Computed values

According to HSE06, HfVO4 (C2/m, No. 12) has a mean atomic volume of 13 Å3/atom.